Simulation summary

Formula; Symmetry; Functional; Remark; Result; experiment
Na2PbCl4; I4/mmm; r2SCAN+rVV10; -; formation energy from the elements -1.79 eV per atom; -
Li2MnSnS4; Pc; DFT (r2SCAN); -; "ρ_calc 2.96 g/cm3; energy above the lowest-energy combination of other phases -15 meV atom⁻¹; atomisation energy per atom 3.77 eV per atom"; density 2.981 g/cm³ (β, monoclinic, calculated from X-ray cell)
Na2VSiO5; P4/nmm; DFT (r2SCAN); the magnetic order is undecided; magnetization M 0.00 Bohr magnetons per atom; -
ThGeO4; P4/nbm; DFT (r2SCAN); -; formation energy from the elements -2.98 eV per atom; -